First-principles data

## Ag₂As₅Ge₄P (P1)
PBEsol results
mixing enthalpy with respect to Cc AgGe₂P₃ and Cc AgGe₂As₃: 3.031 meV atom⁻¹